DFT results

trigonal MoN (#156), Nb_Mo defect, site fraction 1/18
functional: PBEsol
density of states within about 0.4 eV of the Fermi level: 0.528 states/eV per atom

monoclinic Cu₂La₃Ni₇ (#12), Ag_Ni defect (6-fold site), site fraction 1/21
functional: PBEsol
density of states within about 0.4 eV of the Fermi level: 0.650 states/eV per atom

TiSi2NbC4 (P3m1), neutral C vacancy (next to 3 Si and 1 Ti), 32-atom cell
functional: PBEsol
density of states within about 0.4 eV of the Fermi level: 0.341 states/eV per atom

ScTiSnN (P63mc), neutral Ti-on-Sn antisite, 32-atom cell
functional: AM05
density of states within about 0.4 eV of the Fermi level: 0.588 states/eV per atom

tetragonal NiPd₃Se₄ (#84), Bi_Pd defect (site 1 of 2), site fraction 1/12
functional: r²SCAN
density of states within about 0.4 eV of the Fermi level: 0.252 states/eV per atom

Y2Rh2Zn (Immm)
functional: r²SCAN
density of states within about 0.4 eV of the Fermi level: 0.487 states/eV per atom

Ca2RuNiGe2 (P-4m2)
functional: MS0
density of states within about 0.4 eV of the Fermi level: 0.538 states/eV per atom

Fe11Si5 (Pm-3m)
functional: LDA
density of states within about 0.4 eV of the Fermi level: 0.881 states/eV per atom
spin polarisation near the Fermi level: 27.10 %
largest spin moment on one atom: 2.446 μB

Ti4Zr2C5 (R-3m)
functional: PBEsol
density of states within about 0.4 eV of the Fermi level: 0.468 states/eV per atom

PdCuSn (P4/nmm)
functional: PBEsol
remark: doubtful
density of states within about 0.4 eV of the Fermi level: 0.452 states/eV per atom

tetragonal Ag₂InY₅ (#140), V_In⁰ defect, calculated in a cell of 32 atoms
functional: BEEF-vdW
density of states within about 0.4 eV of the Fermi level: 1.274 states/eV per atom

211 MAX phase AlCNb₂, Mn_Al defect, site fraction 1/8
functional: r²SCAN
density of states within about 0.4 eV of the Fermi level: 0.380 states/eV per atom
spin polarisation near the Fermi level: 1.85 %
net spin moment of the cell: 4.048 μB
largest spin moment on one atom: 4.165 μB

Y2RuNi3Ga4 (P-4m2)
functional: vdW-DF-cx
density of states within about 0.4 eV of the Fermi level: 0.594 states/eV per atom

tetragonal FeNiPt₂ (#123), Ge_Ni defect, site fraction 1/8
functional: PBEsol
density of states within about 0.4 eV of the Fermi level: 0.983 states/eV per atom
spin polarisation near the Fermi level: -56.19 %
net spin moment of the cell: 35.42 μB
largest spin moment on one atom: 3.104 μB

tetragonal Al₂InZr (#119), In_Zr⁰ defect, calculated in a cell of 36 atoms
functional: PBEsol
density of states within about 0.4 eV of the Fermi level: 0.349 states/eV per atom

orthorhombic CrIr₅ (#38), V_Cr⁰ defect, calculated in a cell of 36 atoms
functional: mBEEF
density of states within about 0.4 eV of the Fermi level: 0.920 states/eV per atom